At the LDA level, NbW (Cmme) shows a density of states within about 0.2 eV of the Fermi energy of 0.638 states/eV per atom.
According to PBEsol, the TiW$_{2}$CN$_{2}$ (11$\bar{2}$0) surface (P$\bar{6}$m2) (film 8.6 angstroms in thickness) has a density of states within about 0.2 eV of the Fermi energy of 0.522 states/eV per atom.
According to PBE, Zr$_{3}$RuW$_{2}$Si$_{3}$ (Amm2) has a density of states within about 0.2 eV of the Fermi energy of 0.561 states/eV per atom.
At the PBEsol level, the LaAu$_{2}$ (10$\bar{1}$1) surface (P6/mmm) (film 8.1 angstroms in thickness) shows a density of states within about 0.2 eV of the Fermi energy of 0.750 states/eV per atom.
According to PBEsol, the Co$_{3}$Fe (1 1 1) surface (Pm$\bar{3}$m) (film 6.0 angstroms in thickness) has a density of states within about 0.2 eV of the Fermi energy of 0.939 states/eV per atom, a spin polarization near the Fermi level of -66.22 % and a largest local spin magnetic moment μ$_{spin}$ of 2.636 μB.
According to PBEsol, the (100) surface of AgCuAl (Imm2) (4.5 Å film) (remark: doubtful) has a density of states within about 0.2 eV of the Fermi energy of 0.378 states/eV per atom.
At the PBEsol level, Ag$_{2}$CuAl$_{2}$ (Immm) shows a density of states within about 0.2 eV of the Fermi energy of 0.285 states/eV per atom.
According to PBEsol, the delafossite PdCoO$_{2}$ (11$\bar{2}$0) surface (film 8.6 angstroms in thickness) has a density of states within about 0.2 eV of the Fermi energy of 0.566 states/eV per atom.
At the WC level, the fluorite-type cobalt disilicide (1 1 1) surface (film 6.1 angstroms in thickness) shows a density of states within about 0.2 eV of the Fermi energy of 0.555 states/eV per atom.
According to PBEsol, the WSnTe$_{4}$ (1 1 0) surface (Imma) (film 8.4 angstroms in thickness) has a density of states within about 0.2 eV of the Fermi energy of 0.523 states/eV per atom.
According to PBEsol, the NiCu$_{2}$Al$_{3}$ (10$\bar{1}$0) surface (P$\bar{3}$m1) (film 3.6 angstroms in thickness) has a density of states within about 0.2 eV of the Fermi energy of 0.470 states/eV per atom.
At the PBEsol level, a (100) surface slab of WGeSi (with a thickness of about 8 Å) shows a density of states within about 0.2 eV of the Fermi energy of 0.545 states/eV per atom.
At the PBEsol level, dimolybdenum nitride (R$\bar{3}$m) shows a density of states within about 0.2 eV of the Fermi energy of 0.574 states/eV per atom and an average Fermi velocity of 4.096 10⁵ m/s.
At the PW91 level, the CoAg$_{2}$Cu (0 1 0) surface (C2/m) (film 6.7 angstroms in thickness) shows a density of states within about 0.2 eV of the Fermi energy of 0.777 states/eV per atom, a spin polarization near the Fermi level of -68.84 % and a largest local spin magnetic moment μ$_{spin}$ of 1.849 μB.
At the PBE+D3(BJ) level, a freestanding sheet of NbWSn$_{2}$S$_{8}$ (Cm) (number of layers: 2) shows a density of states within about 0.2 eV of the Fermi energy of 0.379 states/eV per atom.
At the PBEsol level, a (001) surface slab of hafnium(IV) carbide (about 14 Å thick, with zirconium in place of the outermost hafnium) shows a density of states within about 0.2 eV of the Fermi energy of 0.129 states/eV per atom.
According to PBE+D3(BJ), Fe$_{2}$AsI (P4mm) has a density of states within about 0.2 eV of the Fermi energy of 0.566 states/eV per atom, an average Fermi velocity of 3.129 10⁵ m/s, a spin polarization near the Fermi level of -6.69 % and a largest local spin magnetic moment μ$_{spin}$ of 2.252 μB.
At the PBEsol level, the CsCl-type ScRu (1 1 0) surface (film 13.4 angstroms in thickness) shows a density of states within about 0.2 eV of the Fermi energy of 0.849 states/eV per atom.
At the r²SCAN level, the (010) surface of Ag2CuAl (Cm) (5.9 Å film) shows a density of states within about 0.2 eV of the Fermi energy of 0.254 states/eV per atom.
According to PBE, a (110) surface slab of LiAg$_{2}$Ge (about 9 Å thick, with palladium in place of the outermost silver) has a density of states within about 0.2 eV of the Fermi energy of 0.332 states/eV per atom.
According to WC, PbSn (Pmma) has a density of states within about 0.2 eV of the Fermi energy of 0.180 states/eV per atom.
According to LDA, a freestanding sheet of titanium disulphide (P6$_{3}$/mmc) (number of layers: 3) has a density of states within about 0.2 eV of the Fermi energy of 0.328 states/eV per atom.
According to PBEsol, MoP (P-6m2) has a density of states within about 0.2 eV of the Fermi energy of 0.403 states/eV per atom and an average Fermi velocity of 6.075 10⁵ m/s.
According to PBEsol, L12 PtAu3 (Pm-3m) has a density of states within about 0.2 eV of the Fermi energy of 0.472 states/eV per atom.
According to r²SCAN, the CoCrSi$_{2}$ (0 0 1) surface (P2$_{1}$) (film 9.0 angstroms in thickness) has a density of states within about 0.2 eV of the Fermi energy of 0.448 states/eV per atom, a spin polarization near the Fermi level of -5.15 % and a largest local spin magnetic moment μ$_{spin}$ of 2.950 μB.
According to PBEsol, the (110) surface of Mo (Im-3m) (11.1 Å film) has a density of states within about 0.2 eV of the Fermi energy of 0.826 states/eV per atom.
At the revPBE level, the NiCu (1 0 0) surface (C2/m) (film 4.0 angstroms in thickness) shows a density of states within about 0.2 eV of the Fermi energy of 1.173 states/eV per atom, a spin polarization near the Fermi level of -47.87 % and a largest local spin magnetic moment μ$_{spin}$ of 0.263 μB.
According to PBE, Co$_{2}$AgCu (P4mm) has a density of states within about 0.2 eV of the Fermi energy of 0.742 states/eV per atom, an average Fermi velocity of 3.672 10⁵ m/s, a spin polarization near the Fermi level of -57.15 % and a largest local spin magnetic moment μ$_{spin}$ of 1.702 μB.
At the LDA level, a freestanding sheet of TiZrNTe$_{2}$ (R3m) (number of layers: 3) shows a density of states within about 0.2 eV of the Fermi energy of 0.386 states/eV per atom.
According to PBEsol, the TiTaGe$_{2}$Si$_{2}$ (1 1 0) surface (F222) (film 4.2 angstroms in thickness) has a density of states within about 0.2 eV of the Fermi energy of 0.451 states/eV per atom.
According to PBEsol, the B2 SrCd (1 1 0) surface (film 8.4 angstroms in thickness) has a density of states within about 0.2 eV of the Fermi energy of 1.021 states/eV per atom.
According to PBEsol, the ZnIn$_{2}$ (1 0 1) surface (I4/mcm) (film 4.2 angstroms in thickness) has a density of states within about 0.2 eV of the Fermi energy of 0.559 states/eV per atom.